First-principles data

We ran r²SCAN+U on cubic spinel cobalt ferrite and found that its formation energy is -1.59 eV per atom. Experiment gives it a formation enthalpy of -1089 kJ/mol (298 K).